DFT results

Within r2SCAN, for the best-conducting or the mean polarisation, HfRhSn (space group P-62c, hexagonal) (remark: above a zero of ε1 at 0.35 eV that is too damped to count) is found to have a ħω_p of the lowest plasmon (most conductive polarisation or polarisation average) of 16.52 eV.
Within HSE06 hybrid DFT, Cs2MgH4 (space group Pnma, orthorhombic) is found to have a theoretical minimum direct energy gap of 4.89 eV.
Al2GeSe (space group P-4m2, tetragonal) was studied in HSE06 hybrid DFT, where its theoretical minimum direct energy gap equals 1.21 eV, its crystallographic density D_x equals 3.58 g/cm3 and its ΔE vs. competing phases equals 26 meV/atom.
Within the Bethe-Salpeter equation for an X-ray absorption spectrum (on r2SCAN's bands), Mg2SnGeP4 (space group I-4, tetragonal) is found to have a P K-edge XANES first-peak cross section (BSE) of 0.26 Mb.
CaNi(CO3)2 (space group R-3, rhombohedral) was studied in r2SCAN+U, where its Λ_50 (r2SCAN+U phonon BTE, 300 K) equals 25.7 nm and its four-phonon scattering fraction for heat-carrying modes at 300 K from the Boltzmann transport equation with r2SCAN+U equals 9.9 %.
Mn2Fe3Ga3 (space group Pmmm, orthorhombic) was studied in r2SCAN meta-GGA, where its atomic volume equals 12.9 Å3/atom.
Within r2SCAN meta-GGA, CaPt (space group Cmcm, orthorhombic) is found to have an E_form of -0.95 eV/atom.
Sr3Nb2O8 (space group R-3m, rhombohedral) was studied in an optimally tuned hybrid (PBE-based), where its tuned fraction of short-range exact exchange equals 25.2 % and its spread of the Wannier function used for tuning equals 1.13 Å².
T2-phase Ta5GeB2 was studied in r2SCAN, from the Fermi surface, where its mean plasma energy ħω_p equals 3.55 eV.
VIr5 (space group Cmmm) was studied in r2SCAN meta-GGA, where its crystallographic density D_x equals 20.00 g/cm3, its ΔE vs. competing phases equals 14 meV/atom and its density of states at the Fermi energy equals 0.58 per eV per atom.
TiMoN2 (space group P6_3/mmc, hexagonal) was studied in r2SCAN meta-GGA, where its reflectance at a wavelength of 58.4 nm from time-dependent density functional theory equals 21.8 %, its reflectance at a wavelength of 30.4 nm from time-dependent density functional theory equals 1.6 %, its TD-DFT optical penetration depth δ_p at λ = 58.4 nm equals 5.1 nm and its TD-DFT optical penetration depth δ_p at λ = 30.4 nm equals 9.5 nm.
Co3Ge2 (space group Pmma, orthorhombic) was studied in r2SCAN meta-GGA, where its max. atomic moment equals 1.79 Bohr magnetons, its magnetization equals 0.49 T, its abs(P(E_F)) equals 25 % and its lowest energy among non-FM spin configurations, referenced to FM equals 11 meV per magnetic atom.
Within HSE06 hybrid DFT, Mg3ZnTe4 (space group P-43m) is found to have a theoretical minimum direct energy gap of 2.76 eV, a crystallographic density D_x of 4.14 g/cm3 and a ΔE vs. competing phases of 12 meV/atom.
brownmillerite Ca2Cr2O5 was studied in Boltzmann equation in r2SCAN+U (remark: without scattering by spins), where its ratio of maximum to minimum directional lattice thermal conductivity at 300 K from the Boltzmann transport equation with r2SCAN+U equals 1.11, its r2SCAN+U BTE phonon thermal conductivity κ_ph in the direction of poorest heat conduction at 300 K equals 3.55 W/(m K), its κ_l,avg (300 K, phonon BTE, r2SCAN+U) equals 3.69 W/(m K) and its r2SCAN+U direction-averaged lattice thermal conductivity κ_L for 50 nm grains at 300 K equals 2.7 W/(m K).
Within r2SCAN, Reuss's bound at 300 K, InTi3N2 (space group P63/mmc) is found to have a r2SCAN Reuss-averaged bulk modulus at 300 K of 169.4 GPa.
Ag8Au3 (space group C2/m) was studied in r2SCAN, intrinsic part, bands filled at 300 K, where its σ_SH (r2SCAN, spin ∥ spin current) equals 91 ħ/e S/cm and its r2SCAN SHC equals 282 ħ/e S/cm.
Within r2SCAN meta-GGA, the (100) surface of Au2O3 (gold(III) oxide) (space group Fdd2, orthorhombic) is found to have a valence band maximum below the vacuum level of 6.50 eV.
Within DFT (PBEsol), Sr2Ga (space group Pnma, orthorhombic) is found to have a crystallographic density D_x of 3.95 g/cm3, a ΔE vs. competing phases of 30 meV/atom and a density of states at the Fermi energy of 1.16 per eV per atom.
Li3MoO4 (space group I-42m, tetragonal) (temperature: 300) was studied in Boltzmann equation in r2SCAN, where its r2SCAN BTE mode-averaged phonon linewidth normalized by frequency at 300 K equals 8.08 %.
Within strained cells' stresses (r2SCAN), MgCdSi2P4 (space group I-4, tetragonal) is found to have a longitudinal elastic stiffness given to AMSET of 135 GPa.
ReTe2 (rhenium ditelluride) (space group P-1, triclinic) was studied in phonons at Γ and the response to a field (r2SCAN+rVV10), where its ε_static as supplied to AMSET equals 15.7 and its effective polar phonon energy equals 22 meV.
Within r2SCAN meta-GGA, PrNiIn4 (space group Cmcm, orthorhombic) is found to have an E_form of -0.47 eV/atom.
Within r2SCAN meta-GGA, the (001) surface of NbV2B4 (space group Immm, orthorhombic) is found to have a workfunction of 3.78 eV.
Within r2SCAN+rVV10, CdBiAs (space group R3m, rhombohedral) is found to have an E_form of 0.10 eV/atom.
Within r2SCAN meta-GGA, Ti3Nb2Mo (space group P2_1/m, monoclinic) is found to have a bulk modulus B_0 of 152 GPa.
Within HSE06 hybrid DFT, V3MoO6 (space group R32, rhombohedral) is found to have a theoretical E_gap of 1.59 eV.
Zn5Te4S (space group I-4, tetragonal) was studied in r2SCAN+rVV10, where its bulk modulus B_0 equals 57 GPa.
Within r2SCAN+U, VMo2O6 (space group Pmn2_1, orthorhombic) is found to have a max. atomic moment of 1.10 Bohr magnetons, a magnetization of 0.59 T, an abs(P(E_F)) of 100 % and a lowest energy among non-FM spin configurations, referenced to FM of 14 meV per magnetic atom.
The (10-13) surface of Ga2TeS (space group P3m1, trigonal) was studied in r2SCAN+rVV10 (remark: perhaps lowered by a distortion), where its surface formation energy equals 0.28 J/m2.
Within r2SCAN+rVV10, AgHgTeCl (space group Pbam, orthorhombic) is found to have an atomic volume of 27.9 Å3/atom.
BiO2 (bismuth dioxide) (space group C2/c, monoclinic) was studied in r2SCAN meta-GGA, where its total magnetic moment per atom equals 0.00 μB per atom.
Within Boltzmann equation in the hybrid HSE06, Ca2LaRuO6 (space group P2_1, monoclinic) (temperature: 300) is found to have a HSE06 average phonon linewidth-to-frequency ratio at 300 K of 3.3 % and an off-diagonal share of the lattice thermal conductivity at 300 K in an HSE06 BTE calculation of 23.03 %.